[transition-state theory on ωB97M-V//r2SCAN+rVV10] chlorine-terminated Ge(001)-2×1 surface, reaction P(SiH3)3(g) + Cl* → P(SiH3)2* + SiH3Cl(g) (exchange with a surface group; the two bonds swap partners) at a surface Ge atom, periodic surface cell, 2.56 nm² (remark: not checked against measurements): log10 of the rate of crossing the barrier in s⁻¹ (from the gas at 1 Torr, per free site, 300 °C) = -2.9, log10 of the rate of crossing the barrier in s⁻¹ (from the gas at 1 Torr, per free site, 400 °C) = -2.7, log10 of the rate of crossing the barrier in s⁻¹ (from the gas at 1 Torr, per free site, 500 °C) = -2.5, log10 of the rate constant of crossing the barrier in s⁻¹ (from the adsorbed state, 300 °C) = 5.7, log10 of the rate constant of crossing the barrier in s⁻¹ (from the adsorbed state, 400 °C) = 6.5, log10 of the rate constant of crossing the barrier in s⁻¹ (from the adsorbed state, 500 °C) = 7.0
[B3LYP-D4/C-PCM] first transition state for cleavage of the Si-N bond in the silicon nitride cluster model Si(NH2)2(OH)-NHSiH3 by aqueous OH⁻, 4 further explicit waters, etchant at 1 mol/L, associative path; at this point: Si-O forms: Si-N distance (bond to the leaving group) = 1.723 Å, magnitude of the imaginary frequency = 82 cm-1, Si-O distance (forming bond) = 2.793 Å, angle between the forming bond and the bond to the leaving group = 76 degrees
[r2SCAN ΔSCF on r2SCAN+rVV10 geometries] hydroxylated (0001) slab of wurtzite ZnO (bridging OH: 5.6 nm⁻²), surface Zn atom (bonded to 3 O, and to Zn of the adsorbate; 1.4 Å below the adsorbate-free surface's top heavy atom) beside intact adsorbed ZnEt2, surface coverage 0.92 nm⁻² (remark: its lab check passed, but had no case like this; the slab has an unscreened polarization field; the slab's own field lowers the top's lines by roughly 0.2 eV against the substrate's; its calibration, in a metal, may not carry over; at best metastable, as a reacted form is lower; a bond of the surface opens): core-level Zn 2p3/2 binding energy (from the vacuum level of the adsorbate-free surface, calibrated to one measured line) = 1024.63 eV
[HISS] α-quartz SiO2, (P(Si) + O(i)) complex, total magnetic moment 1 μB for q = 0 and 0 μB for q = -1, metastable configuration at q = 0 (remark: one vibration describes it poorly; such barriers missed their lab check, and real ones can be far lower): Marcus capture barrier (electron capture at charge 0) = 1.14 eV, Marcus capture barrier (hole capture at charge -1) = 0.16 eV
[DFT (r2SCAN)] Ga-Zn-O in the amorphous phase (Ga:Zn at. ratio 1:2), O atom (bonded to 2 Ga and 1 Zn at 1.84 to 1.93 Å), sample 6, generated by quenching, no defect introduced (remark: such values missed their lab check; a learned potential made the glass): quadrupole coupling C_Q of ¹⁷O = 5.78 MHz, field-gradient asymmetry η = 0.57
[ωB97M-V/C-PCM//B3LYP-D4 with no outer waters and a literature proton hydration energy] the aqueous equilibrium [TeO(C2H3O2)(OH)4]⁻ ⇌ [TeO2(C2H3O2)(OH)3]²⁻ + H⁺, ligand, in any protonation state: acetate (remark: the same calculation in ωB97M-V/SMD missed its lab check): pKa at 25 °C = 17.1
[DFT (r2SCAN)] In-Zn-O in the amorphous phase (In:Zn at. ratio 2:1), Zn atom (bonded to 4 O; 3.84 Å from the defect) at an O vacancy with one H 2.8 Å away (charge -1; as H on metal; the missing O was bonded to 3 In; the metals nearest to the vacant site are In at 1.4 Å, Zn at 2.0 Å, Zn at 2.4 Å, In at 2.5 Å and Zn at 3.2 Å) (remark: not checked against measurements; a learned potential made the glass; the structure isn't a minimum in HSE06; it may ionize in a larger cell; metals trap two of the electrons, and in HSE06 such forms are almost never as stable as charge +1; without the cell's charged background, about 0.2 eV higher per unit of positive charge; with the core hole its sign may differ): initial-state Zn 1s binding-energy shift (relative to its element's mean in the defect-free film) = 0.27 eV, initial-state Zn 1s binding-energy shift (relative to the same atom without the defect) = -0.03 eV
[transition-state theory on r2SCAN+rVV10] amorphous MgAl2O4, one H2 molecule (remark: not checked against measurements; a learned potential made the glass; uncertain by an order of magnitude or more; a real film may be far more permeable; in some cells a lower path may be missing): log10 of the permeability in mol/(m s Pa) (dilute gas, 25 °C, median over 5 cells) = -46.7, log10 of the permeability in mol/(m s Pa) (dilute gas, 200 °C, median over 5 cells) = -34.5, log10 of the permeability in mol/(m s Pa) (dilute gas, 400 °C, median over 5 cells) = -28.2
[DFT (r2SCAN)] oxygen-vacancy–hydrogen complex near the interface of an amorphous ZrO2 film on amorphous Al2O3, a-Al2O3 side of interface 1, d = 1.9 Å (remark: one site in one model; includes a wider rearrangement of the stack; not checked against measurements): binding energy (positive if bound) relative to interstitial H 4.7 Å into the amorphous Al2O3 (Fermi level at the CBM of amorphous ZrO2) = 0.27 eV
[hybrid DFT (HSE06)] tetragonal SrTiO3 [I4/mcm], Al on Ti's site, net spin 2 μB at charge +1 and 1 μB at charge 0 (remark: one charge is never the lowest (negative U); depends on the cell's size; may include a distortion of the host itself): mass-weighted displacement ΔQ between the charge states (+1/0) = 3.10 amu^½ Å, largest displacement of an atom between the charge states (+1/0) = 0.21 Å
[RPBE] PtCoO2 [R-3m, rhombohedral], delafossite structure, in shear on (0001) along [0-110], other stresses relaxed: true shear stress (at 21% shear strain) = 17.4 GPa, true shear stress (at 24.5% shear strain) = 20.7 GPa, true shear stress (at 28% shear strain) = 23.8 GPa, true shear stress (at 31.5% shear strain) = 26.6 GPa, true shear stress (at 33.2% shear strain) = 27.4 GPa, true shear stress (at 35% shear strain) = 27.8 GPa
[rev-vdW-DF2] hydrogen loss from adsorbed CH3OH (CH3OH* → CH3O* + H*) on the Ir(111) slab carrying 1.9 preadsorbed C5H4Me groups per nm², cell cross-section 1.61 nm^2 (remark: not checked against measurements): reaction energy (each species adsorbed separately) = 0.06 eV
[PBE0-D3(BJ)//ωB97X-D3(BJ)] gas-phase proton-transfer ligand exchange between ZnCl2 and CH3CH(CH3)OH forming Zn(CH3CH(CH3)O)Cl + HCl: reaction enthalpy at 298 K = 86.8 kJ/mol
[ωB97M-V/SMD//B3LYP-D4] second transition state in the aqueous cleavage of the Si-O bond of SiF3-OAl(OH)2(H2O) (a cluster model of a silicate of Al) by water, 3 further explicit waters, in pure water, associative path; at this point: H transfer: Si-O Wiberg bond order (bond to the leaving group) = 0.63, intrinsic atomic orbital charge on the central Si = 2.01 e, intrinsic atomic orbital charge on the leaving O = -0.96 e
[r2SCAN molecular dynamics] molybdenum (110) (clean starting surface, added chlorine coverage 7.2 nm⁻²), recoil ejection of MoCl2 from the surface, recoil of 9.827 eV along the outward normal given to the entire MoCl2 group with the ligands it shares with neighbours, 10 Mo–Mo and 4 Cl–Mo surface bonds, Mo 1.90 Å beneath the top atom, cell area 0.84 nm², 0 K, one trajectory: rise of the MoCl2 (at 16.03 fs) = 0.520 Å, rise of the MoCl2 (at 32.97 fs) = 1.01 Å, rise of the MoCl2 (at 54.46 fs) = 1.53 Å, rise of the MoCl2 (at 79.67 fs) = 2.05 Å, rise of the MoCl2 (at 105.93 fs) = 2.50 Å, rise of the MoCl2 (at 146.12 fs) = 3.05 Å
[harmonic transition-state theory on rev-vdW-DF2] CF_ads → C_ads + F_ads on Ru(0001) (I precoverage = 5.9 nm⁻²), cell cross-section 1.02 nm^2 (remark: this method missed its lab check on clean surfaces' barriers): log10 of the forward rate constant in s⁻¹ (200 °C) = 1.6, log10 of the forward rate constant in s⁻¹ (300 °C) = 3.6, log10 of the forward rate constant in s⁻¹ (400 °C) = 5.0, log10 of the backward rate constant in s⁻¹ (300 °C, per site at unit coverages) = 1.7
[HSE06-D3(BJ) on r2SCAN+rVV10 geometries] bilayer of boron phosphide on WSSe (Se-W-S from the bottom) sliding from AbA Bc to AbA Ca stacking, stacking order: bottom → top, anions: uppercase, in-plane lattices: strained to match (remark: not checked against measurements; only one of the two stackings is stable, so it can't switch): change in the electrostatic potential step (vacuum above minus below) = -23.6 mV, switchable 2D polarization (half the magnitude of the change in the vertical dipole per area) = 0.104 pC/m
[CCSD(T)//ωB97X-D3(BJ)] the gas-phase dissociative ionization e⁻ + Y(NMe2)2(OH) → Y(NMe2)(OH) + NMe2⁺ (rearranged) + 2 e⁻ (remark: not checked against measurements): thermochemical threshold energy at 0 K = 9.30 eV
[PBEsol ΔSCF on HSE06 geometries] overlayer of Al2O3 on (001)-oriented In0.5Ga0.5As terminated by arsenic atoms, As atom (bonded to 1 H at 1.52 Å, 1 Ga at 2.50 Å and 1 In at 2.65 Å; bonded to the added H; 0.8 Å into the In0.5Ga0.5As from the interface) at a regular As-As bond with added 2 H (charge 0; 1.2 Å into the In0.5Ga0.5As from the interface) in a stack (remark: atoms' shifts narrowly missed their lab check; one small model of the interface; the alloy is an ordered stand-in; atoms move off their sites): core-level As 3d binding-energy shift (relative to the same atom without the defect) = 0.04 eV, initial-state part of the As 3d shift (relative to the same atom without the defect) = -0.21 eV, final-state (screening) part of the As 3d shift (relative to the same atom without the defect) = 0.25 eV
[BEEF-vdW on rescaled rev-vdW-DF2 geometries] Si substituted for a single top-layer N atom at the (100) face of TiN, silicon relaxes away from the ideal site (remark: the same calculation in rev-vdW-DF2 missed its lab check on pure metals; reference state: run without spin, though it may be magnetic): segregation energy (from the like site 4.3 Å deep, negative if this site is favored) = -3.99 eV
[r2SCAN with HSE06 band edges] ferroelectric LiTaO3 [R3c], Au on Ta's site (remark: spin-orbit coupling matters here, and is left out; less sure for a partly filled d or f shell; the carriers may be the host's own; a charge may not be stable; the host's gap is unsure): transition level above valence band (+3/+2) = 0.76 eV, transition level below conduction band (+3/+2) = 4.68 eV, transition level above valence band (+2/+1) = 0.91 eV, transition level below conduction band (+2/+1) = 4.52 eV
[rev-vdW-DF2] the reaction SiH2OC(CH3)(CHC(CH3)(O))* → acac* + SiH2* on Rh(100), acac: acetylacetonate (remark: this method missed its lab check; the saddle is mainly another motion than the bond's breaking; a reactant or product has no intact minimum; further bonds break past the saddle): activation barrier from the adsorbed reactant = 0.07 eV
[DFT (r2SCAN)] a-HfO2 with OH at 6.7 per nm², then bromine-substituted (Br for OH, 0.8 per nm²), recoil ejection of Br from the surface, outermost Br atom with 1 Br-Hf bond to the surface, recoil along the outward surface normal, 1.19 nm² cell, 0 K (remark: a learned potential made the glass): length of its Br-Hf bond to the surface (before the kick) = 2.69 Å, Bader charge of the kicked Br (before the kick) = -0.70 e, mean Bader charge of the Hf bonded to it (before the kick) = 2.60 e
[LAK on r2SCAN geometries] non-crystalline In–Ga–Zn oxide with [In]:[Ga]:[Zn] = 2:3:1, O atom (neighbours Ga at 1.82 Å (which has 4 O), Ga at 1.88 Å (3 O), Ga at 1.90 Å (5 O); 2.89 Å from the defect) at an O vacancy with one H 2.3 Å away (charge 0; as H on metal; the missing O was bonded to 2 Ga and 1 Zn; the metals nearest to the vacant site are Ga at 1.6 Å, Zn at 2.6 Å, Ga at 2.9 Å, Zn at 3.4 Å and Ga at 3.4 Å) (remark: a learned potential made the glass; this form is never the stable one in HSE06): net s spin on the atom (in its PAW sphere) = 0.007 electrons, net p spin on the atom (in its PAW sphere) = 0.056 electrons